HSE06 run on Cr2GaSe4 in Fd-3m, cubic, neutral missing Ga atom (VGa), supercell size: 28 atoms finished: electronic DOS in a window of about ±0.4 eV centered on the Fermi energy = 0.096 states/eV per atom, spin polarization near E_F = 66.48 %, total spin magnetic moment of the cell = 24.69 Bohr magnetons, largest local spin magnetic moment μ_spin = 3.176 Bohr magnetons